Calculated properties

* CaV2O5 (Pmmn, #59): AK13 (remark: not the ground state) max. atomic spin moment m_s 1.079 μ_B